Compound, Symmetry, Case, Theory, Remark, Result
K2MnI5, I4mm, -, TM, doubtful, CBM effective mass 0.89 m_0
Cu3Au-type PtCu₃, -, "point defect Bi_Pt, 1 in 8", BEEF-vdW, -, N(E) within ~0.4 eV of E_F 0.308 states/eV per atom
orthorhombic Ni-Al compound NiAl₃, Pmmm, "point defect Ga_Al (next to 10 Al and 2 Ni), 1 in 24", DFT-r2SCAN, -, substitution energy 0.13 eV
monoclinic magnesium zinc oxide (MgZn₆O₇), Cm, -, r²SCAN+D3(BJ), -, calculated widest band gap in the vicinity of the Fermi level 1.460 eV; calculated energy gap between occupied and unoccupied states 1.460 eV
rhombohedral ordered Cd₀.₆₂₅Zn₀.₃₇₅Se₀.₂₅Te₀.₇₅, R3m, "neutral point defect V_Te (site 1 of 6), 48-atom cell, from the pure elements", PET-OMat-S (machine-learned potential), -, E_form 2.16 eV
CsSr2O6I, R3, -, DFT-PBEsol, -, static dielectric constant 10.4
tetragonal yttrium ruthenium gallium carbide (YRu₂Ga₂C), P4/mmm, -, OFR2, -, N(E) within ~0.4 eV of E_F 0.448 states/eV per atom
SbH4Br, P4/nmm, -, rev-vdW-DF2, -, elastic stiffness constant C44 12.35 GPa; Hill-averaged Poisson ratio 0.281
monoclinic ordered Sn₀.₅Ge₀.₂₅Si₀.₂₅, Pm, "neutral point defect Ge_Si (next to 1 Ge and 3 Sn), 24-atom cell", DFT-PBEsol, -, N(E) within ~0.4 eV of E_F 0.098 states/eV per atom
Ti2Rh3Cu, P-3m1, "(10-10) surface, 7.4 Å film", DFT-HSE06, -, work function φ 4.02 eV
monoclinic ordered Cs₁.₅Rb₀.₅Te₀.₅S₀.₅Se₂, Cm, -, DFT-r2SCAN, -, ΔE_f -0.98 eV atom⁻¹
tetragonal Fe-Co-Al compound FeCo₄Al₅, P4/mmm, -, EAM (force field), -, mean atomic volume 13.1 Å³ per atom
nickel silicide (NiSi), -, "slab model of the (001) surface, about 8 Å thick, with Ti for the outermost Ni", vdW-DF-cx, -, work function φ 4.42 eV
TaMo5, P-3m1, "(10-10) surface, 15.5 Å film", MACE-MPA-0 (machine-learned potential), -, surface energy 3.10 J m⁻²
Zr4GaC2, Cmcm, "neutral Zr-on-Ga antisite, 42-atom cell, from the pure elements", DFT-r2SCAN, -, E_form 3.42 eV
double perovskite Sr₂ScNbO₆, P2₁/c, -, DFT-HSE06, -, calculated band gap E_g 4.63 eV